DFT results

r2SCAN meta-GGA run on Ba2Ca2(PO4)2(SeO3) (P21/c) finished: shear modulus = 14 GPa, Young's modulus = 38 GPa
r2SCAN meta-GGA run on NaInSb (P-3m1) finished: shear modulus = 17 GPa, Young's modulus = 44 GPa
r2SCAN+rVV10 run on La2Ti3O9 (C2/m) finished: shear modulus = 99 GPa, Young's modulus = 255 GPa
DFT (PBEsol) run on Zr5Si4 (P41212) finished: shear modulus = 91 GPa, Young's modulus = 225 GPa
r2SCAN meta-GGA run on LiGaPo2 (I-42d) finished: shear modulus = 11 GPa, Young's modulus = 29 GPa
r2SCAN meta-GGA run on Zn3In2O6 (P1) finished: shear modulus = 46 GPa, Young's modulus = 124 GPa
r2SCAN meta-GGA run on MgGa2GeN4 (Pmn21) finished: shear modulus = 102 GPa, Young's modulus = 257 GPa
r2SCAN+rVV10 run on HfMoO4 (P21/c) finished: shear modulus = 116 GPa, Young's modulus = 303 GPa
r2SCAN meta-GGA run on Zr2Ru5SiB2 (P4/mbm) finished: shear modulus = 135 GPa, Young's modulus = 346 GPa
r2SCAN meta-GGA run on Os2Pt (Cmcm) finished: shear modulus = 149 GPa, Young's modulus = 393 GPa
r2SCAN meta-GGA run on GdYCu4 (Imm2) finished: shear modulus = 19 GPa, Young's modulus = 54 GPa
r2SCAN meta-GGA run on LiHgAsO4 (Cmcm) finished: shear modulus = 19 GPa, Young's modulus = 53 GPa
r2SCAN meta-GGA run on ZnSO4 (Pnma) finished: shear modulus = 39 GPa, Young's modulus = 101 GPa
r2SCAN meta-GGA run on Ta5Mo4Fe (R-3m) finished: shear modulus = 96 GPa, Young's modulus = 254 GPa
r2SCAN meta-GGA run on ScTaRu2 (Fm-3m) finished: shear modulus = 111 GPa, Young's modulus = 286 GPa
r2SCAN meta-GGA run on Y4CO3 (P2/c) finished: shear modulus = 100 GPa, Young's modulus = 245 GPa
r2SCAN+rVV10 run on BiAsSe (Pnma) finished: shear modulus = 25 GPa, Young's modulus = 61 GPa
r2SCAN+rVV10 run on FeNbSe3 (P21/m) finished: shear modulus = 21 GPa, Young's modulus = 53 GPa
r2SCAN+rVV10 run on Zr5Ti7O24 (Pc) finished: shear modulus = 78 GPa, Young's modulus = 206 GPa
r2SCAN meta-GGA run on CaAg2O4 (I41/a) finished: shear modulus = 49 GPa, Young's modulus = 129 GPa
r2SCAN meta-GGA run on Pr2MgGe2 (P4/mbm) finished: shear modulus = 50 GPa, Young's modulus = 121 GPa
r2SCAN meta-GGA run on Zr2PtAl3 (P63/mmc) finished: shear modulus = 93 GPa, Young's modulus = 229 GPa
r2SCAN meta-GGA run on Na2BiO3 (C2/c) finished: shear modulus = 49 GPa, Young's modulus = 122 GPa
r2SCAN meta-GGA run on Hf5TiN5 (C2/m) finished: shear modulus = 139 GPa, Young's modulus = 351 GPa
r2SCAN meta-GGA run on Ba2CuScO4 (P4/mmm) finished: shear modulus = 39 GPa, Young's modulus = 103 GPa
r2SCAN meta-GGA run on GdB2O4(OH) (P21/c) finished: shear modulus = 95 GPa, Young's modulus = 241 GPa
r2SCAN meta-GGA run on ReP3 (Pnma) finished: shear modulus = 139 GPa, Young's modulus = 333 GPa
r2SCAN+rVV10 run on Sc5Si6 (Cmmm) finished: shear modulus = 71 GPa, Young's modulus = 175 GPa
r2SCAN+rVV10 run on Al2S3 (P-3m1) finished: shear modulus = 25 GPa, Young's modulus = 63 GPa
r2SCAN+rVV10 run on Nb2Te3 (C2/m) finished: shear modulus = 33 GPa, Young's modulus = 83 GPa
r2SCAN meta-GGA run on BaNb4O6 (P4/mmm) finished: shear modulus = 121 GPa, Young's modulus = 303 GPa
r2SCAN meta-GGA run on Sc5Ge3 (P63/mcm) finished: shear modulus = 73 GPa, Young's modulus = 172 GPa